First-principles data

crystal & case & theory & remark & result \\
\hline
the reaction SiF2CH3* → SiFCH3* + F* on Si-terminated TaSi2(10-12) & - & harmonic transition-state theory on rev-vdW-DF2 & this method missed its lab check on barriers; the saddle has no imaginary mode on a rigid slab; a lower minimum than the products' lies just after the saddle & log10 of the backward rate constant in s⁻¹ (300 °C, per site at unit coverages) 13.1 \\
Mg1 O1 & Au at an interstitial site (Au_i) & DD-RSH-CAM & - & distance from the Au atom to its nearest neighbour, O (charge +3) 1.89 Å; distance from the Au atom to its nearest neighbour, O (charge +1) 1.94 Å; distance from the Au atom to its nearest neighbour, O (charge 0) 2.23 Å \\
decomposition of surface-bound O3 to surface-bound O2 and oxygen adatom on Cu(111) & - & rev-vdW-DF2 & it probably has a faster way to split & O-O distance in the transition state (breaking bond) 1.64 Å; magnitude of the transition state's imaginary frequency (rigid slab) 254 cm-1; net Bader charge on the adsorbate in the transition state -1.13 e; zero-point correction to the forward barrier -0.02 eV \\
gaseous AsClBr2 & name: dibromochloroarsine & PBE0-D3(BJ)//ωB97X-D3(BJ) & not checked against measurements & adiabatic ionization energy 9.81 eV; vertical electron affinity 0.60 eV; adiabatic electron affinity 2.01 eV; anion vertical detachment energy 3.83 eV \\
W4 cluster on defective freestanding 1L-MoS2, with 1 of every 16 top-face S atoms missing & lowest-energy structure lying parallel to the surface & r²SCAN+rVV10 & the flat form isn't level & shortest W-W distance within the cluster 2.28 Å; shortest distance to a surface S atom 2.34 Å; net Bader charge on the cluster 1.43 e; net Hirshfeld spin moment on the cluster 0.0 μB; adhesion energy against the free cluster frozen in this shape (positive if bound) 7.65 eV \\
rutile TiO2 with 2 Al_Ti and 1 V_O per 8-f.u. cell & most stable of the arrangements considered, (100) epilayer, +2% equibiaxial strain, symmetry P1, directions of the ideal rutile lattice, one domain at 0 K, strain held constant & LDA & the same calculation in r2SCAN+rVV10 missed its lab check; r2SCAN+rVV10 missed a lab check of how strain shifts anatase's soft mode; undoped rutile TiO2 comes out much too soft & polarization induced by 1 MV/cm (normal to the film, in the softer sense) 2.56 μC/cm²; energy density stored at 1 MV/cm (normal to the film, in the softer sense) 1.30 J/cm³ \\
H interstitial in amorphous In2O3 & 180-atom cell, configuration 1 & DD-PBE0 & a learned potential made the glass; the activation energy is too high, to judge by measurements & long-range migration barrier from the deepest site (charge +1) 1.20 eV \\
wurtzite GaN with Li on 4.17% of the cation sites and Ti on 8.33% of the cation sites & stress-free, one quasi-random Ga42Ti4Li2N48 cell, single domain & PBEsol & not checked against measurements & piezoelectric constant e33 0.81 C/m²; piezoelectric constant e31 -0.39 C/m²; piezoelectric constant e15 -0.25 C/m²; piezoelectric constant e31,f of a clamped film -0.63 C/m² \\
amorphous In-Ga-Zn oxide (In:Ga:Zn = 1:3:6) & O atom (neighbours Zn at 1.93 Å (which has 4 O), In at 2.14 Å (6 O), In at 2.15 Å (5 O); 5.01 Å from the defect) at an O vacancy holding two H (charge +1; as two H on metals; the missing O was bonded to 4 Zn; nearest metals Zn at 1.8 Å, Zn at 2.1 Å, Zn at 2.5 Å, Zn at 2.8 Å and Ga at 3.4 Å) & r2SCAN & a learned potential made the glass; the structure isn't a minimum in HSE06; this form is never the stable one in HSE06 & isotropic ¹⁷O hyperfine coupling -19.1 MHz; principal ¹⁷O hyperfine value (smallest in size) 6.6 MHz; principal ¹⁷O hyperfine value (middle in size) 7.0 MHz; principal ¹⁷O hyperfine value (largest in size) -71.0 MHz \\
substitutional Mn on the Al site at the Σ3 (111)[1-10] symmetric tilt grain boundary of CsCl-type IrAl & 1 solute atom per 0.62 nm² & RPBE & not checked against measurements; the fracture surfaces are metastable & Rice-Wang change in the work of separation per solute atom (negative if embrittling) (solute at its most stable site on either fracture surface) 0.12 eV \\
gas-phase reaction TaF4(SMe) → TaF4 + SMe & - & ωB97M(2)//PBE0-D3(BJ) & not checked against measurements & bond dissociation enthalpy at 298 K 317.7 kJ/mol \\
gaseous RuF2(OH) & name: difluoro(hydroxo)ruthenium & CCSD(T)//ωB97X-D3(BJ) & not checked against measurements; a ground state's spin is unsure; not a one-electron transition, so may not be a spectrum's first strong band & anion vertical detachment energy 3.29 eV \\